According to r2SCAN, GaAuZr (space group No. 216) has a ΔE (ZrBeSi-type phase − this phase) of 18 meV atom⁻¹.